Calculated properties

formula, symmetry, case, method, result
(010)-oriented PdRb2P2 surface, Cmcm, -, r²SCAN, surface energy γ 0.26 J/m²
zircon-type titanium orthosilicate, -, "temperature: 300, mass of: Ti, mass: 178.5", "Boltzmann equation in r2SCAN, with Ti's mass set to 178.5", "share of κ_lat due to interband phonon tunnelling at 300 K (r2SCAN, Boltzmann equation, mass substitution on one element) 6.95 %; Γ_4ph/Γ_total of heat-carrying phonons at 300 K (r2SCAN, BTE, mass of one element changed) 8.5 %; Λ50 at 300 K (phonon BTE, r2SCAN, mass of one element changed) 14.8 nm; BTE-calculated LTC along the a axis at 300 K using r2SCAN with one element assigned a different mass 7.42 W/(m K); r2SCAN lattice thermal conductivity κ_lat in the b direction at 300 K from the Boltzmann transport equation with one element's mass altered 7.42 W/(m K); r²SCAN Boltzmann transport lattice thermal conductivity κ_lat along c at 300 K with an artificial mass for one element 7.07 W/(m K)"
SnAg2Te2S, Cmc21, -, r2SCAN+rVV10, vertical energy gap from the conduction band edge to the next band up 0.87 eV; minimum splitting between the top two valence bands near the VBM 0.10 eV; smallest principal effective mass of holes 0.88 m_e; effective hole mass mh* along the direction of largest mass 1.50 m_e; energy separation between the VBM and the opposite-spin valence band edge 0.00 eV; energy separation between the highest and second-highest valence bands at the VBM k-point 0.29 eV
Ca3Ba3Sb2N2, P63/mmc, -, r2SCAN+rVV10, E_form -1.17 eV/atom